According to r2SCAN, O in the Σ = 5 (310) symmetric tilt boundary of fcc Ir, tilt axis [001] (solute coverage 1.07 atoms/nm²) (remark: this method missed its lab check) has a segregation energy from its most stable site in bulk Ir (negative if bound) (most stable site) of -1.51 eV.